First-principles data

We ran HSE06 hybrid DFT on the ordered Cd0.2Hg0.4Zn0.4S(11-20) surface in R3m (8.0 Å film) and found that its CBM depth below vacuum is 4.14 eV.
We ran HISS on a sheet of MgMoO4 in C2/c (2 layers) and found that its CBM depth below vacuum is 4.43 eV.
When the Ga3PAs2(100) surface in C2 (11.8 Å film) is calculated with r2SCAN meta-GGA, the CBM depth below vacuum is 4.04 eV.
We ran r2SCAN meta-GGA on the BaEr2NiO5(100) surface in Immm (3.7 Å film) and found that its CBM depth below vacuum is 1.98 eV.
We ran HSE06 hybrid DFT on the FeBiO4(110) surface in I4_1md (4.8 Å film) and found that its CBM depth below vacuum is 5.67 eV.
When the HfSnS3Se(110) surface in Imm2 (5.2 Å film) is calculated with r2SCAN meta-GGA, the CBM depth below vacuum is 4.73 eV.
We ran DFT (PBEsol) on the alpha-TeO2(101) surface in P4_12_12 (12.2 Å film) and found that its CBM depth below vacuum is 3.55 eV.
When the BeCu2Br4(100) surface in I-42m (8.4 Å film) is calculated with DFT (PBEsol), the CBM depth below vacuum is 3.27 eV.
We ran TM on an atomically thin sheet of InAlS3 in Cmc2_1 (3 layers) and found that its CBM depth below vacuum is 4.42 eV.
We ran WC on an atomically thin sheet of AlTe and found that its CBM depth below vacuum is 3.21 eV.
We ran r2SCAN+D4 on the Cs2TeCl4Br2(100) surface in I4/mmm (3.8 Å film) and found that its CBM depth below vacuum is 3.55 eV.
When the (010) surface of BiNbO4 in C2/c (5.6 Å film) is calculated with DFT (PBEsol), the CBM depth below vacuum is 4.78 eV.
We ran HSE06 hybrid DFT on the Li2AcBS4(100) surface in I-42m (6.3 Å film) and found that its CBM depth below vacuum is 3.70 eV.
When the ordered SrS0.8Se0.2(100) surface in C2/m (12.3 Å film) is calculated with r2SCAN meta-GGA, the CBM depth below vacuum is 2.30 eV.
When the CsClF(110) surface in I4/mmm (9.0 Å film) is calculated with r2SCAN+SOC, the CBM depth below vacuum is 2.68 eV.
We ran r2SCAN+SOC on the (100) surface of weissbergite (TlSbS2) in P-1 (8.6 Å film) and found that its CBM depth below vacuum is 3.74 eV.
When the CuBiS2(010) surface in Fdd2 (9.7 Å film) is calculated with HSE06 hybrid DFT (remark: doubtful: the cells may differ in a second way, such as a distortion that only some of them made, so their differences needn't come from the stated change), the CBM depth below vacuum is 3.53 eV.
We ran DFT (PBEsol) on the TiSi2C3(11-20) surface in P3m1 (7.8 Å film) and found that its CBM depth below vacuum is 4.07 eV.
We ran DFT (PBEsol) on the ordered CdS0.4Se0.4Te0.2(010) surface in Cm (6.4 Å film) and found that its CBM depth below vacuum is 4.06 eV.
When the TiSiO4(001) surface in P2_1/c (9.5 Å film) is calculated with HSE06 hybrid DFT, the CBM depth below vacuum is 3.68 eV.
When a sheet of MoSSe in R3m (4 layers) is calculated with DFT-LDA (remark: doubtful), the CBM depth below vacuum is 4.00 eV.
When the Cs2SeCl6(110) surface in Fm-3m (14.5 Å film) is calculated with DFT (PBEsol), the CBM depth below vacuum is 4.12 eV.
We ran HISS on the LaMnSbO6(11-20) surface in P312 (7.7 Å film) and found that its CBM depth below vacuum is 4.36 eV.
We ran rev-vdW-DF2 on the ThCr2Si2-type BaRu2As2(101) surface (3.9 Å film) and found that its CBM depth below vacuum is 4.30 eV.
When a sheet of TiSnS3Se in Cm (2 layers) is calculated with HISS (remark: doubtful), the CBM depth below vacuum is 6.40 eV.
We ran HSE12s+SOC on the In2SnTeO8(010) surface in Cmmm (3.5 Å film) and found that its CBM depth below vacuum is 5.04 eV.
When the Cu2SiS3(110) surface in Cmc2_1 (16.3 Å film) is calculated with HSE06 hybrid DFT, the CBM depth below vacuum is 3.50 eV.
We ran HSE06 hybrid DFT on a (110) thin film of BaInTaO5 (about 11 Å thick (on the ordered crystal's own axes)) and found that its CBM depth below vacuum is 2.21 eV.
We ran DFT-LDA on the CaNb2O6(010) surface in C2/m (7.6 Å film) and found that its CBM depth below vacuum is 3.43 eV.
When the ZrGeO4(110) surface in I4_1/amd (7.1 Å film) is calculated with r2SCAN+rVV10, the CBM depth below vacuum is 3.97 eV.
When an atomically thin sheet of ordered Hf0.8Zr0.2Se1.6Te0.4 in Cm (2 layers) is calculated with r2SCAN+D3(BJ), the CBM depth below vacuum is 5.01 eV.
When the CaTl2I4(100) surface in C2/m (13.0 Å film) is calculated with optB88-vdW (remark: doubtful: the cells may differ in a second way, such as a distortion that only some of them made, so their differences needn't come from the stated change), the CBM depth below vacuum is 3.15 eV.